- amorphous In-Ga-Zn oxide (In:Ga:Zn = 4:1:1), O atom (bonded to 3 In and 1 Ga at 1.88 to 2.47 Å), defect-free, quenched sample 5: LAK on r²SCAN geometries (remark: such values missed their lab check; a learned potential made the glass) ¹⁷O NMR quadrupolar coupling parameter C_Q 2.32 MHz